Simulation summary

monoclinic Cs2TcCl4F2 [C2/m]
functional: r2SCAN+rVV10
density-of-states mass of conduction electrons: 19 m0
CB effective density of states at 300 K: 2.1e+21 per cm³
ΔE to next CB (same spin): 0.46 eV
hole effective mass m_h*: 9.6 m0
valence-band density-of-states effective mass: 11 m0
300 K effective density of valence-band states N_V: 9.7e+20 per cm³

tetragonal Y2Pd4InSi3 [P-4m2]
functional: DFT (r2SCAN)
free-carrier plasma energy without interband screening: 5.11 eV
lowest bare plasma energy over all polarisations: 4.77 eV
first (lowest) plasmon energy: 14.79 eV
plasmonic quality factor −ε_1/ε_2 at 633 nm: 0.41
fraction of incident sunlight absorbed by an opaque specimen: 39 %
light transmittance τ_v of a 10 nm layer: 39 %

A-site-ordered perovskite EuCu3Fe4O12
functional: r2SCAN+U shifted to the HSE06 gap
long-wavelength refractive index: 2.74
electronic part of the relative permittivity (ε_el): 7.53
real part of the complex refractive index at 589 nm: 3.39
optical absorption edge at 1 μm⁻¹ (direct transitions only): 2.00 eV
calculated blueshift of the absorption onset from the bandgap: 0.00 eV
optical absorption edge at 10 μm⁻¹ (direct transitions only): 2.08 eV

monoclinic C14H8Cl2CuO4 [P2_1/c]
functional: r2SCAN+rVV10
density-of-states mass of conduction electrons: 13 m0
CB effective density of states at 300 K: 1.1e+21 per cm³
ΔE to next CB (same spin): 0.46 eV
hole effective mass m_h*: 6.6 m0
valence-band density-of-states effective mass: 4.3 m0
300 K effective density of valence-band states N_V: 2.3e+20 per cm³

orthorhombic LaNb2O6Cl [Pnma]
functional: DFT (r2SCAN)
5d-projected electron count per La site in the occupied bands: 1.1
normalized first moment of the occupied La 5d projected density of states about the VBM: -2.36 eV
4f-projected electron count per La site in the occupied bands: 0.2
normalized first moment of the occupied La 4f projected density of states about the VBM: -1.51 eV
4d-projected electron count per Nb site in the occupied bands: 2.5
normalized first moment of the occupied Nb 4d projected density of states about the VBM: -3.47 eV

monoclinic Li3ZnGa [P2_1/m]
functional: DFT (r2SCAN)
3d-projected electron count per Zn site in the occupied bands: 10
occupied Zn 3d band centre relative to E_F: -7.32 eV
4s-projected electron count per Ga site in the occupied bands: 1.3
occupied Ga 4s band centre relative to E_F: -6.31 eV
4p-projected electron count per Ga site in the occupied bands: 3.1
occupied Ga 4p band centre relative to E_F: -2.31 eV

tetragonal CrIrPd2 [P4/mmm], 193Ir Mössbauer spectrum
functional: DFT (r2SCAN)
iridium isomer shift referenced to metallic iridium: 0.34 mm/s

C10H19Cl2N5O2 [P-1]
functional: r2SCAN+rVV10
2p-projected electron count per C site in the occupied bands: 2.7
normalized first moment of the occupied C 2p projected density of states about the VBM: -5.11 eV
1s-projected electron count per H site in the occupied bands: 0.6
normalized first moment of the occupied H 1s projected density of states about the VBM: -5.87 eV
2p-projected electron count per O site in the occupied bands: 4.7
normalized first moment of the occupied O 2p projected density of states about the VBM: -2.66 eV

rhombohedral NiOsF6 [R-3]
functional: r2SCAN+U
mean atomic volume: 12 Å^3/atom

tetragonal FrKN4 [I4_1/amd]
functional: DFT (r2SCAN)
heat of formation: -0.2 eV per atom

tetragonal Ca2AgGa4Al3 [P-4m2]
functional: DFT (r2SCAN)
Bader volume averaged over Ca sites: 14.8 Å^3
Bader volume averaged over Ag sites: 23.1 Å^3
Bader volume averaged over Ga sites: 26.9 Å^3
Bader volume averaged over Al sites: 13.6 Å^3

tetragonal Sr2ScRh4As3 [P-4m2]
functional: DFT (r2SCAN)
average QTAIM charge of Sr: 1.36 e
average QTAIM charge of Sc: 1.49 e
average QTAIM charge of Rh: -0.67 e
average QTAIM charge of As: -0.51 e

Ca3Mn(SO4)2(OH)6·3H2O [P63/mmc]
functional: r2SCAN+U
hydrostatic pressure coefficient of the energy gap: 67.3 meV/GPa
calculated derivative of the band gap with respect to ln V: -3.73 eV
calculated change in the smallest direct energy gap per unit volumetric strain: -3.79 eV
slope of ln(magnetic moment) vs. ln(volume): 0.13
bulk modulus: 55.4 GPa

orthorhombic C11H16O3 [C222_1]
functional: r2SCAN+rVV10
bulk modulus K: 14 GPa

tetragonal TiV3Fe4 [P4/mmm]
functional: DFT (r2SCAN)
Bader volume averaged over Ti sites: 10.2 Å^3
Bader volume averaged over V sites: 10.7 Å^3
Bader volume averaged over Fe sites: 15.2 Å^3

rhombohedral Ti2AgC [R-3m]
functional: DFT (r2SCAN)
shear modulus: 74.3 GPa
Young modulus: 188 GPa
Poisson ratio: 0.26
density: 6.33 g/cm3
bulk modulus: 131 GPa
universal anisotropy index A^U: 1.2

tetragonal Rb4NbO4 [I-4]
functional: r2SCAN+rVV10
minimum niobium–oxygen bond distance d_min: 1.86 Å
minimum rubidium–oxygen bond distance d_min: 2.78 Å

(C4H4N2)(C2I2F4) [P-1]
functional: r2SCAN+rVV10
effective mass of holes in a direction inclined at 4° to [11−1]: 0.57 m0
effective mass of holes in a direction inclined at 7° to [1−10]: 11 m0
effective mass of holes in a direction inclined at 8° to [111]: 20 m0

hexagonal BaIr3Zn2 [P6/mmm]
functional: DFT (r2SCAN)
Ba 5d partial density of states at the Fermi level per eV per Ba atom: 0.14
Ir 5d partial density of states at the Fermi level per eV per Ir atom: 1.55
Zn 3d partial density of states at the Fermi level per eV per Zn atom: 0.037

rhombohedral Sr3LaNb3O12 [R3]
functional: DFT (r2SCAN)
in-plane electron effective mass m*_ab: 1.8 m0
electron effective mass m_e* along the c direction: 9.3 m0

CaV4O8 [C2/m]
functional: r2SCAN+U
current spin polarization: 100 %

orthorhombic HfIrAl [Cmcm]
functional: DFT (r2SCAN)
nearest-neighbour Al–Al distance: 2.61 Å
minimum iridium–aluminum bond distance d_min: 2.62 Å
minimum hafnium–iridium bond distance d_min: 2.77 Å

monoclinic Sc3Ru2Ga4 [C2/m]
functional: DFT (r2SCAN)
optical dielectric constant (real part, 633 nm): 2.9
optical dielectric constant (imaginary part, 633 nm): 24

orthorhombic SrNi2Si [Pmmn]
functional: DFT (r2SCAN)
free-carrier plasma frequency: 4.00 eV
rms Fermi velocity ⟨v_F²⟩^(1/2): 5.82 ×10⁵ m/s
resistivity–mean free path product (ρλ): 19.0 ×10⁻¹⁶ Ω m²
smallest intraband plasma frequency: 1.12 eV
Drude plasma energy (maximum over directions): 4.85 eV
figure of merit ρλ along the optimal transport axis: 12.5 ×10⁻¹⁶ Ω m²